First-principles data

According to anisotropic Eliashberg theory in PBEsol, BaAgSn3 in #107 has a superconducting temperature by anisotropic Eliashberg theory of 0.0 K.
At the anisotropic Eliashberg theory in PBEsol level, ordered Ta0.5Nb0.5 in #67 shows a superconducting temperature by anisotropic Eliashberg theory of 11.3 K.
According to anisotropic Eliashberg theory in PBEsol, LaAlBr in P-3m1 has a superconducting temperature by anisotropic Eliashberg theory of 0.0 K.
At the anisotropic Eliashberg theory in PBEsol level, AuZnGe in #216 shows a superconducting temperature by anisotropic Eliashberg theory of 1.1 K.
At the anisotropic Eliashberg theory in PBEsol level, anatase iridium oxide in #141 shows a superconducting temperature by anisotropic Eliashberg theory of 0.6 K.
According to anisotropic Eliashberg theory in PBEsol, Ba2ZnGeSi2 in #44 has a superconducting temperature by anisotropic Eliashberg theory of 2.2 K.
At the anisotropic Eliashberg theory in PBEsol level, HfRuSb in F-43m shows a superconducting temperature by anisotropic Eliashberg theory of 2.4 K.
At the anisotropic Eliashberg theory in PBEsol level, MgZr2Re in #225 shows a superconducting temperature by anisotropic Eliashberg theory of 0.1 K.
When BiPtTe (pyrite type) is measured, the superconducting temperature is 1.15 K. According to anisotropic Eliashberg theory in PBEsol, BiPtTe in P213 has a superconducting temperature by anisotropic Eliashberg theory of 1.2 K.
At the anisotropic Eliashberg theory in PBEsol level, CaCoPt2Si2 in #65 shows a superconducting temperature by anisotropic Eliashberg theory of 0.9 K.
According to anisotropic Eliashberg theory in PBEsol, LiTi2Zn2Al in #123 has a superconducting temperature by anisotropic Eliashberg theory of 0.0 K.
At the anisotropic Eliashberg theory in PBEsol level, Ra2CuZn in #160 shows a superconducting temperature by anisotropic Eliashberg theory of 0.0 K.
At the anisotropic Eliashberg theory in PBEsol level, YRhH3 in Pm-3m shows a superconducting temperature by anisotropic Eliashberg theory of 1.9 K.
At the anisotropic Eliashberg theory in PBEsol level, SrRuB in #129 shows a superconducting temperature by anisotropic Eliashberg theory of 0.6 K.
At the anisotropic Eliashberg theory in PBEsol level, Lu2RuHg in #123 shows a superconducting temperature by anisotropic Eliashberg theory of 0.0 K.
At the anisotropic Eliashberg theory in PBEsol level, LiScRuSn in #216 shows a superconducting temperature by anisotropic Eliashberg theory of 1.2 K.
According to anisotropic Eliashberg theory in PBEsol, TlB6 in Pm-3m has a superconducting temperature by anisotropic Eliashberg theory of 5.3 K.
At the anisotropic Eliashberg theory in PBEsol level, Li2ZnGe in #194 shows a superconducting temperature by anisotropic Eliashberg theory of 0.0 K.
According to anisotropic Eliashberg theory in PBEsol, ThAsS in #129 has a superconducting temperature by anisotropic Eliashberg theory of 0.4 K.
According to anisotropic Eliashberg theory in PBEsol, BaMg2PdPt in I4mm has a superconducting temperature by anisotropic Eliashberg theory of 0.0 K.
At the anisotropic Eliashberg theory in PBEsol level, CaCuSi in #194 shows a superconducting temperature by anisotropic Eliashberg theory of 1.2 K.
According to anisotropic Eliashberg theory in PBEsol, ordered CaGa0.5Al0.5Si in #156 has a superconducting temperature by anisotropic Eliashberg theory of 8.3 K.
At the anisotropic Eliashberg theory in PBEsol level, RhPtPbSb in #156 shows a superconducting temperature by anisotropic Eliashberg theory of 1.5 K.
At the anisotropic Eliashberg theory in PBEsol level, Nb6ReRh in #200 shows a superconducting temperature by anisotropic Eliashberg theory of 4.5 K.